With r2SCAN+rVV10, we obtain for a surface Ga atom (bonded to 3 N, and to O of the adsorbate; level with the adsorbate-free surface's top heavy atom) beside reacted acetic acid (split into C2H3O2 (on Ga) and H (on N)) on bare GaN(10-10) surface (coverage 1.01 per nm²) (remark: other products may be lower) a shortest bond length Ga-N of 1.85 Å, a longest bond length Ga-N of 1.95 Å and a bond length Ga-O (to the adsorbate) of 1.96 Å.